[r2SCAN] CaRhF6 in R-3: calculated band gap E_g = 0.37 eV
[r2SCAN] Ti2Ni4SnGa in P4/mmm: E_f = -0.34 eV/atom
[BLYP] Ta2PdSb3 in P-4m2 (remark: without LO-TO splitting): highest optical phonon frequency at Γ = 176 cm⁻¹
[r2SCAN] monoclinic Bi2S3 in P21/m: mean first-shell distance at the S site = 2.855 Å
[r2SCAN] tetragonal BiNTe2U2 in P-4m2: electronic DOS in a window of about ±0.2 eV centered on the Fermi energy = 0.826 states/eV per atom, near-E_F spin polarization = 73.91 %, largest single-site spin moment (m_max) = 2.619 Bohr magnetons
[PBEsol] rhombohedral Co5Ir2 in R-3m, biaxially strained by +1.5% in the (0001) plane: electronic DOS in a window of about ±0.2 eV centered on the Fermi energy = 1.365 states/eV per atom, near-E_F spin polarization = -28.44 %, largest single-site spin moment (m_max) = 1.735 Bohr magnetons, energy relative to the unstrained structure = 9.368 meV per atom, avg. in-plane stress (+ = tension) = 8.372 GPa
[HSE06] monoclinic Hg3Pb2S2Te3 in Cm, keeping the Cd2Hg3S2Te3 lattice: calculated E_g (direct) = 0.939 eV
[vdW-DF-C09] Bi2Sb2Se3Te3 in R-3m, R-3m order with 20% unlike pairs: calculated band gap E_g = 0.15 eV
[AM05] hexagonal C2MoTa in P-6m2, [0001]–[11-20] shear strain: +6.75%: electronic DOS in a window of about ±0.2 eV centered on the Fermi energy = 0.495 states/eV per atom, ⟨v_F⟩ = 3.825 10⁵ m/s, energy relative to the unstrained structure = 26.45 meV per atom, shearing stress = 11.28 GPa
[PET-OMAD-S (machine-learned potential)] orthorhombic AgInLiTaTe4 in P222: lowest zone-center optical phonon frequency (negative if imaginary) = 18.77 cm⁻¹
[PBEsol+DMFT] monoclinic Cu8Fe2Pt in C2/m: calculated band gap E_g = 0.00 eV
[r2SCAN-L] orthorhombic CdFHO in Pmn21 (remark: doubtful: it includes the strain energy of another functional's geometry): E_f = -1.64 eV/atom